Simulation summary

Compound, Symmetry, System, measured, Method, Remark, Result
NiRuScSi₂(100), "I4̄m2, #119", 11.5 Å thin film, -, r2SCAN, -, surface energy per unit area 2.2 J m⁻²
Fe2Pt3Al, Cmmm, "(010) surface, 17.5 Å film", -, EAM (force field), -, surface energy per unit area 2.2 J m⁻²
FeV₂S₄, "Pm, #6", -, -, r2SCAN, -, average volume per atom 16 Å3/atom
Mo₃TiZr₂N₆, "P312, #149", "neutral vacancy on the Zr sublattice (site 2 of 2), relative to the pure elements, supercell of 36 atoms", -, OFR2, doubtful: it includes the strain energy of another functional's geometry, formation enthalpy 3.1 eV
NbSe₂Cl₂, "P1̄, #2", "Mo incorporated on the Nb sublattice, site fraction 1/6", -, LDA, -, total magnetization of the cell 1 μB; maximum site-projected spin moment 0.833 μB
Au₂ThK₂Te₄(010), "C2/m, #12", 9.1 Å thin film, -, PBEsol, -, surface energy per unit area 0.6 J m⁻²
rutile VO₂(110), -, 9.6 Å thin film, -, PBEsol, -, average DOS within approximately ±0.2 eV of the Fermi level 0.384 states/eV per atom; spin polarization P close to the Fermi level 79.34 %; maximum site-projected spin moment 1.266 μB
cubic Y2O3, Ia-3, -, band gap = 5.6 eV (approximate), optB88-vdW, -, calculated largest gap near EF 4.175 eV; calculated energy of the lowest unoccupied state relative to the highest occupied state 4.175 eV
Pt4NiCu4, I4/mmm, -, -, PET-OMat-S (machine-learned potential), -, heat of formation -0.1 eV/atom
Al₄GaIn₂As₇, "R3m, #160", "neutral vacancy on the In sublattice (site 1 of 2), relative to the pure elements, supercell of 42 atoms", -, MACE-MPA-0 (machine-learned potential), -, formation enthalpy 2.3 eV
CuNi2AlTe4, I-4, -, -, PET-OMat-S (machine-learned potential), -, compression modulus 59 GPa
Sc2Se3, P21/m, "(010) surface, 9.5 Å film", -, HSE06, -, surface energy per unit area 0.7 J m⁻²